First-principles data

With r²SCAN, we obtain for Ga3AlP2Bi2 [Amm2] a heat of formation of -0.17 eV per atom.

Calculations on TiVB4 [P6/mmm] with AM05 yield a density of states within about 0.2 eV of the Fermi energy of 0.313 states/eV per atom.

Calculations on RbLiHfF6 [P312] with PET-MAD-S 1.6 (machine-learned potential) yield an elastic stiffness constant C44 of 14.35 GPa, a ν (Hill average) of 0.301, a polycrystalline longitudinal elastic wave velocity vl of 3.325 km s⁻¹, an aggregate shear-wave velocity VS of 1.775 km s⁻¹ and a Debye temperature from elastic constants of 229.7 K.

Calculations on SrLiIn4Pd2 [Immm] with LDA yield a density of states within about 0.2 eV of the Fermi energy of 0.398 states/eV per atom.